SiC [P3m1]; GW (G0W0@r2SCAN); computed E$_{gap}$: 2.72 eV [experiment: SiC (phase not stated): band gap = 3.3 eV]